When the (110) facet of tetragonal Hf3Pd5 (P4/mmm, No. 123) (9.6 Å thick) is calculated with HSE (remark: doubtful: it includes the strain energy of another functional's geometry), the surface energy σ is 1.63 J/m2. When the (11-20) facet of trigonal AgCo3Cu2 (P3m1, No. 156) (5.1 Å thick) is calculated with HSE (remark: doubtful: it includes the strain energy of another functional's geometry), the surface energy σ is 1.25 J/m2.